hydroxylated (0001) surface of wurtzite-type ZnO, bearing 5.6 bridging OH groups per square nanometre, reaction O-GaCl2* + H2O → O-GaCl(OH)* + HCl (co-reactant's ligand exchange; following O-H* + GaCl3 → O-GaCl2* + HCl; the grafted Ga is bonded to one O and one OH of the surface), surface cell area 1.08 nm² | r²SCAN+rVV10 (remark: this method missed its lab check on barriers; the barrier may be largely the molecule's release from another site; the polar slab has an unscreened field; the products lie above the transition state; the reference surface relaxed to a lower form; the saddle covers only part of the step) | activation barrier from the adsorbed state 1.40 eV | ETS relative to separated reactants 0.20 eV
BaSnO3 (space group Pm-3m), cleavage on the (100) plane, cubic perovskite structure, cut between atomic planes 2.07 Å apart, with Ba and O outermost on one side and Sn and O on the other | r²SCAN | broken-bond density 29.3 per nm² | P-wave modulus perpendicular to the plane 292 GPa